Relaxed structures from a DFT study of these cases:
- a Si vacancy with added H near the interface of SiO2 on Si(001) (model 2)
- a Si vacancy near the interface of SiO2 on Si(001) (model 2)

They can include metastable forms and reference structures, such as a clean host or a free molecule. Learned potentials proposed many of the starting structures, and made any amorphous part.

A periodic cell (H7O84Si166, charge +1), relaxed in r2SCAN:
257
Lattice="12.1738 0 0 0 12.1738 0 0.0833 -0.0539 29.9199" pbc="T T T"
H 12.12 8.166 0.061
Si 9.057 6.937 0.198
Si 7.023 10.741 0.552
Si 4.125 5.245 0.661
O 7.847 7.924 0.665
Si 0.928 0.403 0.838
O 8.597 5.562 0.923
H 3.518 1.221 1.129
Si 10.065 3.002 1.093
O 3.889 6.795 1.061
Si 11.154 7.742 1.09
Si 4.904 1.75 1.224
Si 0.032 4.087 1.213
O 2.039 11.414 1.154
Si 10.901 11.637 1.27
Si 7.314 8.828 1.947
O 2.986 9.087 1.894
Si 6.141 0.045 2.225
Si 8.731 4.58 2.23
Si 1.128 2.327 2.316
Si 4.735 3.75 2.373
Si 3.545 7.636 2.418
Si 9.916 1.144 2.494
Si 12.048 6.054 2.465
Si 10.985 9.641 2.469
Si 2.509 10.55 2.462
Si 6.736 4.248 3.546
Si 5.588 7.982 3.519
Si 9.029 9.169 3.634
Si 4.35 11.479 3.629
Si 7.926 0.643 3.653
Si 2.959 2.991 3.691
Si 1.794 6.658 3.703
Si 10.269 5.441 3.827
Si 0.63 10.205 3.834
Si 11.641 1.799 3.893
Si 6.126 6.102 4.908
Si 3.673 1.145 4.993
Si 7.297 2.45 5.016
Si 4.939 9.693 5.03
Si 8.491 10.972 5.038
Si 2.385 4.822 5.058
Si 9.634 7.328 5.059
Si 0.046 12.086 5.143
Si 10.959 3.64 5.176
Si 1.22 8.409 5.172
Si 4.286 5.452 6.318
Si 1.891 0.539 6.438
Si 5.478 1.788 6.386
Si 7.851 6.677 6.422
Si 11.503 7.86 6.443
Si 3.101 9.068 6.413
Si 6.704 10.328 6.428
Si 10.338 11.513 6.427
Si 9.099 3.013 6.45
Si 0.613 4.25 6.498
Si 4.873 3.631 7.733
Si 9.733 1.169 7.782
Si 1.244 2.379 7.787
Si 8.487 4.852 7.795
Si 12.14 6.064 7.836
Si 3.672 7.241 7.756
Si 7.274 8.497 7.796
Si 10.945 9.692 7.802
Si 2.485 10.89 7.793
Si 6.08 12.13 7.785
Si 7.918 0.547 9.133
Si 11.579 1.762 9.139
Si 3.065 3.003 9.136
Si 1.836 6.676 9.142
Si 9.115 9.077 9.145
Si 0.636 10.289 9.137
Si 6.665 4.229 9.154
Si 10.317 5.435 9.177
Si 5.447 7.88 9.154
Si 4.276 11.497 9.187
Si 3.675 1.169 10.515
Si 7.286 2.363 10.474
Si 10.945 3.585 10.5
Si 2.443 4.836 10.485
Si 6.061 6.077 10.516
Si 9.731 7.28 10.528
Si 1.238 8.486 10.543
Si 8.529 10.9 10.505
Si 12.2 12.104 10.504
Si 4.824 9.654 10.582
Si 9.1 2.946 11.83
Si 0.615 4.225 11.825
Si 6.687 10.319 11.848
Si 1.863 0.511 11.874
Si 5.497 1.768 11.89
Si 4.247 5.439 11.888
Si 7.887 6.705 11.861
Si 11.566 7.903 11.884
Si 10.379 11.475 11.865
Si 3.008 9.017 12.024
Si 1.259 2.386 13.139
Si 8.444 4.807 13.11
Si 9.72 1.109 13.19
Si 4.926 3.63 13.22
Si 12.139 6.045 13.183
Si 7.33 8.564 13.235
Si 11.015 9.709 13.326
Si 6.054 12.091 13.252
Si 3.581 7.115 13.41
Si 2.428 10.89 13.361
Si 11.595 1.78 14.426
Si 10.243 5.416 14.411
Si 3.126 2.885 14.49
Si 7.893 0.486 14.573
Si 6.735 4.254 14.62
Si 5.516 7.894 14.57
Si 9.155 9.176 14.668
Si 4.287 11.462 14.713
Si 1.636 6.476 14.783
Si 0.626 10.326 14.806
H 2.782 3.996 15.437
Si 11.039 3.64 15.706
Si 9.528 7.16 15.808
Si 7.466 2.393 15.851
Si 6.54 6.261 15.908
Si 12.18 0.153 16.003
Si 3.739 1.191 15.968
Si 1.175 8.374 16.127
Si 4.887 9.604 16.086
Si 8.566 10.991 16.138
Si 0.77 4.81 16.507
O 8.044 6.713 16.482
Si 5.629 1.935 17.202
Si 9.431 2.626 17.151
Si 11.46 7.328 17.22
Si 10.162 0.293 17.257
Si 1.797 1.043 17.278
Si 3.308 8.343 17.367
O 12.143 5.873 17.497
Si 6.765 10.032 17.474
Si 4.926 6.487 17.658
O 5.357 3.356 17.968
Si 1.512 3.272 18.145
H 2.088 0.108 18.389
O 5.984 0.888 18.392
O 9.061 3.406 18.57
Si 4.38 4.419 18.663
O 11.029 7.756 18.718
O 2.914 3.794 18.814
O 3.06 8.668 18.965
O 9.935 10.114 19.041
Si 6.079 11.598 19.058
O 5.945 7.015 19.194
Si 7.034 8.436 19.267
O 0.408 3.346 19.354
Si 10.556 11.584 19.377
Si 10.067 8.63 19.643
O 8.556 7.992 19.661
O 4.639 11.209 19.685
O 12.124 11.539 19.837
Si 8.936 3.208 20.175
O 4.891 4.789 20.169
O 7.182 11.632 20.251
O 8 1.933 20.498
Si 2.904 8.351 20.546
H 6.428 9.012 20.488
O 9.745 -0.016 20.663
Si 5.28 6.272 20.656
O 2.422 12.081 20.728
O 10.405 2.93 20.766
Si 12.012 2.974 20.828
O 8.265 4.483 20.927
O 1.361 8.009 20.865
Si 8.226 0.423 21.031
O 3.972 7.163 20.96
O 10.856 8.784 21.037
Si 3.737 11.188 21.026
Si 0.839 0.002 21.054
O 0.434 1.542 21.259
O 3.315 9.665 21.37
Si 12.142 8.054 21.717
O 6.396 6.082 21.797
O 11.655 6.532 21.852
O 0.218 4.03 21.98
Si 7.38 4.822 22.254
O 4.612 11.711 22.262
O 0.62 11.342 22.397
H 8.021 0.318 22.476
O 6.564 3.497 22.717
Si 12.034 5.335 22.854
O 0.203 8.848 23.106
O 8.283 5.271 23.519
Si 12.236 10.4 23.567
O 4.972 1.619 23.696
O 1.16 5.794 23.675
Si 4.623 0.051 23.793
O 10.693 10.821 23.801
O 10.848 5.195 23.924
Si 6.103 2.695 24.063
O 3.165 11.973 24.44
Si 9.443 4.803 24.574
O 9.514 3.195 24.735
O 5.728 11.466 24.675
O 7.312 1.895 24.796
O 8.201 10.648 24.78
O 5.595 6.378 24.936
O 6.295 8.915 24.936
O 0.961 10.614 24.901
O 3.22 5.259 25.011
Si 9.711 11.128 25.048
O 5.471 3.78 25.059
Si 1.63 5.416 25.165
O 9.629 0.567 25.258
Si 6.724 10.413 25.368
Si 8.797 1.943 25.454
Si 4.726 5.128 25.498
Si 2.403 11.044 25.517
O 0.959 3.984 25.575
Si 6.038 7.628 25.864
O 3.304 9.749 25.879
O 9.22 5.513 26.017
O 1.233 6.629 26.169
O 10.308 10.206 26.229
O 2.927 2.517 26.478
Si 1.385 2.927 26.739
O 7.38 7.271 26.692
O 0.462 1.569 26.822
O 4.845 7.925 26.911
O 2.187 11.804 26.925
O 8.717 2.248 27.036
O 6.676 10.529 26.999
H 3.614 2.58 27.15
O 4.73 5.174 27.113
Si 8.281 6.046 27.236
Si 3.72 9.015 27.274
O 12.008 8.509 27.491
Si 1.079 7.434 27.571
Si 11.131 9.889 27.573
Si 0.908 0.252 27.691
O 7.307 4.827 27.705
O 2.415 8.3 27.9
O 12.024 11.216 27.851
O 5.45 2.916 28.068
O 1.174 3.707 28.122
Si 5.781 4.512 28.134
O 5.51 0.295 28.269
O 4.408 10.059 28.319
Si 5.828 10.865 28.371
O 9.273 0.157 28.495
Si 8.861 1.724 28.545
O 9.139 6.591 28.505
O 0.926 6.281 28.718
O 10.007 9.796 28.762
Si 5.862 1.678 29.047
O 1.258 0.762 29.191
O 7.453 1.82 29.327
Si 1.325 4.792 29.288
O 9.877 2.644 29.401
O 5.509 5.116 29.601
Si 9.386 11.098 29.586
O 2.892 4.728 29.752

A periodic cell (H7O84Si166, charge -1), relaxed in r2SCAN:
257
Lattice="12.1738 0 0 0 12.1738 0 0.0833 -0.0539 29.9199" pbc="T T T"
H 12.094 8.146 0.07
Si 9.043 6.912 0.212
Si 7.019 10.714 0.563
Si 4.1 5.217 0.66
O 7.827 7.896 0.674
Si 0.909 0.388 0.852
O 8.58 5.533 0.927
H 3.503 1.198 1.118
Si 10.046 2.981 1.118
O 3.849 6.765 1.062
Si 11.135 7.723 1.106
Si 4.888 1.723 1.227
Si 0.011 4.07 1.233
O 2.018 11.394 1.156
Si 10.887 11.617 1.29
O 2.958 9.068 1.892
Si 7.296 8.804 1.958
Si 6.122 0.02 2.232
Si 8.709 4.561 2.246
Si 1.108 2.31 2.332
Si 4.717 3.727 2.372
Si 3.517 7.617 2.421
Si 9.894 1.123 2.51
Si 12.028 6.039 2.481
Si 10.965 9.621 2.487
Si 2.486 10.532 2.469
Si 5.56 7.966 3.522
Si 6.712 4.235 3.553
Si 9.004 9.153 3.645
Si 4.325 11.463 3.635
Si 7.9 0.629 3.664
Si 2.939 2.979 3.699
Si 1.773 6.648 3.717
Si 10.243 5.429 3.838
Si 0.609 10.194 3.849
Si 11.617 1.786 3.908
Si 6.097 6.089 4.915
Si 3.649 1.133 5
Si 7.27 2.44 5.024
Si 4.911 9.679 5.037
Si 8.461 10.958 5.048
Si 2.361 4.81 5.069
Si 9.606 7.314 5.07
Si 10.932 3.628 5.188
Si 1.196 8.4 5.187
Si 0.017 12.076 5.161
Si 4.258 5.446 6.332
Si 1.866 0.534 6.448
Si 5.449 1.785 6.394
Si 7.818 6.666 6.43
Si 3.076 9.062 6.428
Si 6.673 10.32 6.436
Si 10.301 11.51 6.441
Si 9.07 3.006 6.46
Si 0.586 4.242 6.508
Si 11.473 7.851 6.45
Si 4.84 3.627 7.747
Si 9.692 1.167 7.802
Si 1.216 2.373 7.8
Si 8.453 4.843 7.805
Si 12.112 6.059 7.844
Si 3.645 7.237 7.772
Si 7.237 8.487 7.802
Si 10.909 9.685 7.805
Si 2.458 10.888 7.805
Si 6.05 12.13 7.789
Si 11.548 1.756 9.147
Si 9.076 9.075 9.145
Si 0.597 10.289 9.136
Si 7.866 0.563 9.157
Si 3.032 3.006 9.154
Si 6.632 4.227 9.17
Si 10.285 5.432 9.18
Si 1.804 6.677 9.153
Si 5.418 7.876 9.174
Si 4.252 11.508 9.194
Si 3.642 1.172 10.532
Si 7.21 2.372 10.52
Si 10.913 3.581 10.501
Si 2.407 4.843 10.502
Si 6.031 6.069 10.538
Si 9.697 7.282 10.525
Si 1.205 8.497 10.543
Si 8.487 10.903 10.5
Si 12.168 12.096 10.512
Si 4.801 9.669 10.584
Si 9.064 2.945 11.825
Si 0.575 4.216 11.836
Si 1.828 0.515 11.878
Si 4.214 5.437 11.909
Si 7.867 6.705 11.873
Si 11.529 7.908 11.879
Si 6.66 10.338 11.861
Si 10.333 11.466 11.859
Si 5.403 1.817 11.966
Si 2.98 9.05 12.009
Si 1.262 2.387 13.144
Si 8.417 4.795 13.118
Si 9.669 1.098 13.178
Si 12.105 6.057 13.176
Si 7.316 8.579 13.239
Si 4.731 3.648 13.346
Si 10.975 9.71 13.327
Si 6.004 12.108 13.271
Si 3.559 7.167 13.367
Si 2.411 10.909 13.371
Si 11.56 1.77 14.365
Si 10.222 5.411 14.426
Si 5.5 7.915 14.55
Si 7.854 0.503 14.582
Si 6.673 4.264 14.589
Si 2.841 3.155 14.708
Si 1.641 6.521 14.721
Si 9.131 9.168 14.697
Si 0.586 10.347 14.79
Si 4.256 11.494 14.755
Si 11.113 3.632 15.666
Si 7.449 2.431 15.846
Si 9.472 7.133 15.849
Si 3.674 1.303 15.901
H 3.849 5.46 15.867
Si 6.464 6.242 15.896
Si 12.163 0.181 15.968
Si 1.132 8.401 16.077
Si 4.88 9.59 16.108
Si 8.529 11.006 16.147
Si 0.987 4.705 16.315
O 7.969 6.694 16.487
Si 9.459 2.677 17.105
Si 4.407 6.172 17.066
Si 10.143 0.341 17.209
Si 5.577 1.975 17.171
Si 11.502 7.223 17.17
Si 1.791 1.04 17.262
O 0.059 5.782 17.281
Si 3.245 8.279 17.294
Si 6.781 9.991 17.517
O 5.377 3.374 17.986
Si 1.549 3.277 18.126
H 2.066 0.057 18.337
O 5.897 0.878 18.328
O 9.135 3.462 18.542
Si 4.341 4.441 18.614
O 11.175 7.591 18.726
O 10.337 10.087 18.808
O 2.938 3.685 18.905
O 3.077 8.531 18.922
Si 6.038 11.602 19.007
O 0.399 3.398 19.307
Si 10.645 11.615 19.284
Si 7.211 8.503 19.416
O 6.337 7.112 19.505
Si 10.321 8.661 19.555
O 8.789 8.168 19.701
O 4.607 11.193 19.658
O 12.178 11.738 19.84
O 4.944 4.918 20.043
Si 8.992 3.205 20.133
O 7.091 11.7 20.243
O 8.075 1.908 20.39
Si 2.99 8.278 20.515
Si 5.447 6.331 20.632
H 6.726 9.276 20.581
O 9.701 11.986 20.561
O 2.467 -0.016 20.788
O 10.445 2.882 20.751
Si 12.047 3.05 20.789
Si 8.24 0.401 20.947
O 1.489 7.815 20.918
O 11.126 8.915 20.931
O 8.322 4.441 20.953
O 4.138 7.227 20.999
Si 3.729 11.173 21.003
Si 0.887 0.135 21.079
O 0.551 1.686 21.316
O 3.223 9.671 21.291
Si 0.102 8.089 21.713
O 0.186 4.168 21.905
O 6.372 5.938 21.914
O 11.583 6.665 21.984
Si 7.408 4.734 22.269
O 4.622 11.604 22.274
H 8.094 0.346 22.406
O 0.597 11.49 22.428
O 6.664 3.354 22.712
Si 12.01 5.399 22.868
O 0.366 8.936 23.07
Si 0.106 10.461 23.547
O 8.292 5.179 23.561
O 5.009 1.546 23.69
O 1.153 5.801 23.698
Si 4.647 -0.017 23.782
O 10.71 10.772 23.804
O 10.863 5.158 23.967
Si 6.143 2.616 24.056
O 3.197 11.953 24.468
Si 9.459 4.741 24.6
O 5.743 11.407 24.689
O 7.327 1.83 24.848
O 9.552 3.133 24.768
O 8.222 10.599 24.788
O 5.599 6.336 24.932
O 0.958 10.673 24.918
O 5.487 3.73 25.014
O 3.227 5.204 25.001
O 6.318 8.866 24.951
Si 9.733 11.077 25.049
Si 1.64 5.386 25.166
O 9.652 0.511 25.292
Si 6.746 10.364 25.375
Si 8.82 1.888 25.479
Si 4.74 5.071 25.467
Si 2.412 11.041 25.536
O 0.968 3.955 25.581
Si 6.039 7.577 25.866
O 3.28 9.719 25.894
O 9.228 5.45 26.05
O 1.265 6.587 26.198
O 10.32 10.155 26.237
O 2.923 2.497 26.537
O 7.371 7.211 26.707
O 0.464 1.54 26.825
Si 1.375 2.906 26.756
O 4.838 7.887 26.903
O 6.698 10.486 27.009
O 2.208 11.789 26.956
O 8.738 2.212 27.058
O 4.744 5.116 27.085
H 3.609 2.599 27.205
Si 8.283 5.995 27.254
Si 3.722 8.982 27.278
O 12.023 8.48 27.503
Si 1.091 7.402 27.59
Si 11.142 9.857 27.583
Si 0.913 0.229 27.702
O 7.311 4.779 27.738
O 2.427 8.265 27.926
O 12.034 11.187 27.855
O 5.444 2.879 28.079
O 1.119 3.689 28.131
Si 5.775 4.475 28.135
O 5.52 0.258 28.27
O 4.423 10.021 28.318
Si 5.843 10.829 28.375
O 9.275 0.126 28.514
O 9.134 6.562 28.519
Si 8.863 1.693 28.566
O 0.917 6.26 28.743
O 10.018 9.77 28.774
Si 5.859 1.64 29.056
O 1.238 0.749 29.204
O 7.449 1.788 29.338
Si 1.298 4.763 29.304
O 9.87 2.619 29.423
O 5.478 5.1 29.589
Si 9.388 11.066 29.603
O 2.873 4.687 29.745

A periodic cell (H7O84Si166, net moment 1 μB), relaxed in r2SCAN:
257
Lattice="12.1738 0 0 0 12.1738 0 0.0833 -0.0539 29.9199" pbc="T T T"
H 12.104 8.149 0.068
Si 9.047 6.915 0.207
Si 7.023 10.717 0.557
Si 4.106 5.219 0.655
O 7.833 7.9 0.67
Si 0.914 0.391 0.847
O 8.584 5.54 0.929
H 3.506 1.201 1.122
Si 10.054 2.985 1.113
O 3.857 6.767 1.058
Si 11.141 7.726 1.099
Si 4.892 1.726 1.223
Si 0.018 4.072 1.226
O 2.024 11.398 1.152
Si 10.893 11.621 1.285
O 2.966 9.07 1.889
Si 7.301 8.808 1.951
Si 6.13 0.023 2.225
Si 8.716 4.564 2.242
Si 1.114 2.312 2.326
Si 4.723 3.729 2.368
Si 3.524 7.618 2.414
Si 9.901 1.126 2.506
Si 12.034 6.041 2.473
Si 10.971 9.624 2.479
Si 2.493 10.534 2.461
Si 6.717 4.235 3.549
Si 5.567 7.968 3.515
Si 9.011 9.155 3.638
Si 4.333 11.465 3.627
Si 7.907 0.631 3.657
Si 2.946 2.98 3.692
Si 1.778 6.649 3.71
Si 10.252 5.431 3.833
Si 0.616 10.194 3.839
Si 11.625 1.787 3.902
Si 6.104 6.091 4.907
Si 3.656 1.132 4.991
Si 7.277 2.439 5.017
Si 4.918 9.68 5.029
Si 8.468 10.959 5.038
Si 2.369 4.811 5.061
Si 9.614 7.317 5.063
Si 0.027 12.075 5.149
Si 10.941 3.63 5.18
Si 1.202 8.401 5.178
Si 4.265 5.446 6.323
Si 1.875 0.532 6.438
Si 5.456 1.782 6.386
Si 7.826 6.669 6.421
Si 11.481 7.854 6.444
Si 3.081 9.062 6.418
Si 6.68 10.322 6.426
Si 10.313 11.507 6.427
Si 9.079 3.006 6.45
Si 0.594 4.243 6.5
Si 4.849 3.626 7.736
Si 9.706 1.163 7.783
Si 1.224 2.37 7.787
Si 8.461 4.844 7.792
Si 12.119 6.059 7.835
Si 3.651 7.238 7.76
Si 7.248 8.491 7.792
Si 10.918 9.689 7.8
Si 2.464 10.886 7.797
Si 6.056 12.127 7.783
Si 7.885 0.551 9.136
Si 11.556 1.751 9.133
Si 3.039 3.003 9.139
Si 1.81 6.679 9.142
Si 9.085 9.077 9.14
Si 0.608 10.289 9.133
Si 6.642 4.226 9.156
Si 10.29 5.432 9.168
Si 5.425 7.882 9.158
Si 4.255 11.5 9.188
Si 3.647 1.17 10.52
Si 7.245 2.364 10.488
Si 10.915 3.575 10.48
Si 2.414 4.84 10.482
Si 6.043 6.078 10.514
Si 9.704 7.28 10.516
Si 1.21 8.493 10.539
Si 8.495 10.903 10.499
Si 12.171 12.097 10.509
Si 4.806 9.663 10.583
Si 9.079 2.941 11.82
Si 0.571 4.229 11.806
Si 1.839 0.507 11.878
Si 5.447 1.78 11.915
Si 4.221 5.454 11.876
Si 7.869 6.71 11.86
Si 11.533 7.908 11.873
Si 6.665 10.332 11.857
Si 10.341 11.467 11.862
Si 2.982 9.038 12.01
Si 1.215 2.396 13.121
Si 8.429 4.802 13.094
Si 9.679 1.1 13.184
Si 4.859 3.66 13.244
Si 12.096 6.048 13.165
Si 7.317 8.574 13.237
Si 10.97 9.702 13.323
Si 6.016 12.1 13.272
Si 3.561 7.147 13.376
Si 2.409 10.898 13.376
Si 11.559 1.767 14.405
Si 10.213 5.42 14.417
Si 3.029 2.948 14.488
Si 7.862 0.493 14.588
Si 6.713 4.272 14.586
Si 5.5 7.909 14.55
Si 1.629 6.452 14.717
Si 9.128 9.169 14.7
Si 0.584 10.312 14.787
Si 4.262 11.471 14.75
Si 11.036 3.633 15.681
Si 7.442 2.424 15.837
H 3.849 5.437 15.881
Si 6.466 6.241 15.897
Si 9.467 7.135 15.853
Si 12.151 0.146 15.985
Si 3.696 1.265 15.955
Si 1.132 8.352 16.083
Si 4.881 9.575 16.12
Si 8.522 10.996 16.161
Si 0.823 4.737 16.436
O 7.97 6.689 16.49
Si 9.418 2.661 17.131
Si 4.418 6.15 17.076
Si 10.13 0.332 17.233
Si 5.606 1.979 17.195
Si 11.464 7.263 17.21
Si 1.778 1.006 17.271
Si 3.248 8.254 17.304
O 12.193 5.819 17.416
Si 6.777 9.975 17.533
O 5.386 3.364 18.019
Si 1.538 3.225 18.146
H 2.103 0.027 18.334
O 5.955 0.87 18.323
O 9.098 3.454 18.556
Si 4.34 4.431 18.633
O 11.13 7.665 18.744
O 2.931 3.668 18.88
O 3.074 8.519 18.921
O 10.24 10.124 18.881
Si 6.057 11.597 19.022
O 0.387 3.356 19.311
Si 10.624 11.64 19.33
Si 7.172 8.489 19.444
O 6.3 7.098 19.512
Si 10.265 8.693 19.615
O 4.611 11.231 19.658
O 8.746 8.163 19.76
O 12.173 11.734 19.841
O 4.904 4.915 20.07
Si 8.962 3.217 20.155
O 7.126 11.684 20.242
O 8.04 1.925 20.422
Si 2.973 8.29 20.522
H 6.655 9.272 20.588
O 9.717 12.062 20.613
Si 5.415 6.329 20.657
O 2.46 0.001 20.778
O 10.424 2.9 20.754
Si 12.026 3.039 20.807
O 1.463 7.851 20.911
Si 8.229 0.421 20.982
O 8.298 4.462 20.958
O 4.107 7.229 21.015
O 11.094 8.932 20.976
Si 3.727 11.195 21.003
Si 0.88 0.126 21.09
O 0.516 1.671 21.335
O 3.225 9.69 21.274
Si 0.084 8.097 21.733
O 0.189 4.17 21.895
O 6.347 5.943 21.93
O 11.581 6.661 21.972
Si 7.393 4.747 22.287
O 4.62 11.622 22.271
H 8.055 0.351 22.435
O 0.612 11.459 22.424
O 6.658 3.363 22.724
Si 12.008 5.399 22.866
O 0.356 8.924 23.098
O 8.287 5.197 23.567
Si 0.105 10.455 23.564
O 5.002 1.554 23.694
O 1.151 5.804 23.692
Si 4.645 -0.01 23.787
O 10.713 10.785 23.805
O 10.858 5.153 23.955
Si 6.136 2.622 24.069
O 3.194 11.952 24.465
Si 9.456 4.747 24.601
O 5.745 11.411 24.683
O 9.539 3.138 24.76
O 8.223 10.602 24.784
O 7.319 1.83 24.855
O 5.601 6.339 24.935
O 6.317 8.869 24.946
O 0.959 10.676 24.928
O 5.481 3.736 25.024
O 3.225 5.216 24.998
Si 9.732 11.084 25.052
Si 1.638 5.393 25.163
O 9.648 0.518 25.293
Si 6.747 10.367 25.371
Si 8.815 1.893 25.481
Si 4.735 5.079 25.473
Si 2.416 11.044 25.542
O 0.964 3.961 25.574
Si 6.043 7.582 25.865
O 3.285 9.723 25.897
O 9.236 5.456 26.05
O 1.26 6.594 26.192
O 10.323 10.161 26.237
O 2.925 2.511 26.513
Si 1.377 2.911 26.746
O 7.379 7.219 26.701
O 0.467 1.545 26.82
O 4.845 7.892 26.906
O 6.698 10.49 27.005
O 2.215 11.798 26.959
O 8.738 2.22 27.058
O 4.738 5.124 27.091
H 3.608 2.576 27.188
Si 8.286 6.001 27.25
Si 3.726 8.983 27.28
O 12.026 8.485 27.503
Si 1.093 7.406 27.586
Si 11.146 9.862 27.581
Si 0.916 0.235 27.699
O 7.311 4.787 27.73
O 2.431 8.266 27.925
O 12.038 11.192 27.855
O 5.449 2.883 28.075
O 1.13 3.691 28.124
Si 5.777 4.479 28.131
O 5.523 0.262 28.268
O 4.425 10.025 28.321
Si 5.843 10.832 28.37
O 9.279 0.13 28.511
O 9.138 6.563 28.517
Si 8.866 1.697 28.565
O 0.921 6.262 28.739
O 10.023 9.774 28.773
Si 5.864 1.645 29.051
O 1.24 0.757 29.202
O 7.453 1.79 29.341
Si 1.306 4.766 29.296
O 9.875 2.622 29.422
O 5.486 5.099 29.59
Si 9.392 11.07 29.597
O 2.878 4.689 29.746
